Computed values

Compound & System & Method & Remark & Result \\
\hline
perovskite-phase LaLuO$_{3}$ & (001)-oriented film under -1% biaxial strain, space group P21/m, pseudocubic setting with a ≤ b & PBEsol & not checked against measurements & a 4.096 angstrom; cell parameter along the b axis 4.096 angstrom; lattice parameter c 4.174 angstrom; cell volume per formula unit 70.01 Å3; mean metal–anion–metal bridging angle between octahedra 142.3 degrees; maximum angular distortion of the unit cell from 90° 1.7 degrees \\
barium–gold neutral-atom pair in isolation & lowest state found, impact parameter b = 0, vs. E$_{cm}$ & scalar-relativistic MP2 & not checked against measurements & r$_{min}$(E = 1000 eV) 0.781 angstrom; r$_{min}$(E = 3000 eV) 0.575 angstrom \\